Computed values

- KNiP₃O₉ (space group R3): PBE magnetic moment 0.14 μB/atom
- Fe3Pt4Ni5 (space group Amm2), +3% biaxial strain in the (010) plane: PBEsol magnetic moment 1.18 μB/atom
- MnFeGa₄O₈ (space group F4̄3m): PBEsol (remark: not the ground state) magnetic moment 0.65 μB/atom
- MnFePtCo (space group Pmmm), +1% biaxial strain in the (100) plane: PBE magnetic moment 0.00 μB/atom
- Ca₂Fe₂O₅ (space group Cc): r2SCAN magnetic moment 0.00 μB/atom
- LaYV₂O₆ (space group Pmn2₁): PBEsol magnetic moment 0.40 μB/atom
- MnP-type FeAs (space group Pnma), -2.4% biaxial strain in the (010) plane: WC magnetic moment 0.00 μB/atom
- Nb₈Cr₂Sn₃Si₃ (space group Fmm2): PBE magnetic moment 0.00 μB/atom